r²SCAN+SOC predicts that the (100) facet of tetragonal RuCuAl₄ (P4/nmm) (6.2 Å film) (remark: doubtful: it includes the strain energy of another functional's geometry) has a surface energy of 1.46 J/m2.
r²SCAN gives the (100) facet of tetragonal SrCaTi₂O₆ (I-42m) (8.2 Å film) a surface energy of 1.17 J/m2.